First-principles data

When a vacancy of O next to a vacancy of O in alpha-Al2O3 [R-3c] (charge +1, spin 1/2, about Ci symmetry, nucleus: Al with 5 O at 1.80 to 1.97 Å, 2.92 Å from the atom with the most spin, mean of 2 alike) is calculated with HSE06 hybrid DFT (remark: the isotropic part lacks core polarization), the smallest-magnitude principal component of A(²⁷Al) is 21.9 MHz, the intermediate-magnitude principal value of the ²⁷Al hyperfine tensor is 22.0 MHz and the ²⁷Al principal hyperfine constant Aii (largest in magnitude) is 36.4 MHz.

We ran HSE06 hybrid DFT on Nᵢ in aluminum nitride (charge +2, spin 1/2, about C1 symmetry, nucleus: Al with 4 N at 1.82 to 1.93 Å, 1.93 Å from the atom with the most spin) (remark: the isotropic part lacks core polarization) and found that its smallest-magnitude principal component of A(²⁷Al) is 2.49 MHz, its intermediate-magnitude principal value of the ²⁷Al hyperfine tensor is 3.01 MHz and its ²⁷Al principal hyperfine constant Aii (largest in magnitude) is 12.1 MHz.